Crystal, System, Method, d(H–In) of the new bond in the product [Å]
"fluorinated bixbyite In2O3(111), with 3.4 F per nm²", "ligand transfer F* + AlH(CH3)2 → H* + AlF(CH3)2, which hands H to a top In atom (originally bonded to 3 O and 3 F), 1.78 nm² cell", r2SCAN+rVV10, 1.97